amorphous 1:1:4 indium-gallium-zinc oxide, O atom (bonded to 1 Ga and 2 Zn; 3.26 Å from the defect) at an O vacancy (charge +2; the missing O was bonded to 1 In and 2 Zn; nearest metals Zn at 1.9 Å, Zn at 2.2 Å, Zn at 2.6 Å, In at 3.0 Å and In at 3.4 Å) | r2SCAN (remark: such values missed their lab check; a learned potential made the glass) | NQCC C_Q for ¹⁷O 3.77 MHz | EFG tensor asymmetry 0.24